DFT results

When a (100)-oriented surface of Ag2NiSn [No. 129] (thickness t = 6.3 Å) is calculated with r2SCAN, the E_surf is 1.04 J m-2.